* Pr3CoNi in Pnnm: GGA-PBE formation enthalpy -0.13 eV atom⁻¹
* tetragonal SrGa$_2$TiO$_6$ in P4/mmm: GGA-PBEsol calculated VBM–CBM gap 0.35 eV